r²SCAN run on AlZr3, thin film exposing the (0001) face, thickness ≈ 10 Å, Hf substituted for the outermost Zr finished: density of states within about 0.2 eV of the Fermi energy = 1.321 states/eV per atom